{"compound": "AlPt₂La", "space_group": "R3̄m, rhombohedral", "method": "HSE", "remark": "doubtful: it includes the strain energy of another functional's geometry", "energy of formation [eV per atom]": -1.25}
{"compound": "PtCuAl2", "space_group": "Cmme", "method": "r²SCAN", "energy of formation [eV per atom]": -0.66}
{"compound": "MgSc3N", "space_group": "Pm-3m", "method": "PET-OMat-S (machine-learned potential)", "energy of formation [eV per atom]": -0.82}
{"compound": "Ga₃Rh₂IrSc₃", "space_group": "P6̄2m, hexagonal", "method": "r²SCAN", "energy of formation [eV per atom]": -0.91}
{"compound": "Ru2AlP", "space_group": "P4/mmm", "method": "PET-MAD-S 1.6 (machine-learned potential)", "energy of formation [eV per atom]": -0.62}
{"compound": "HfZrCN", "space_group": "I4̄m2, tetragonal", "method": "r²SCAN", "energy of formation [eV per atom]": -1.58}
{"compound": "NbWTi₂C₄", "space_group": "P4mm, tetragonal", "method": "OFR2", "energy of formation [eV per atom]": -0.70}
{"compound": "Sc₂AsPS₈", "space_group": "P1, triclinic", "method": "r²SCAN+D3(BJ)-ATM", "energy of formation [eV per atom]": -1.07}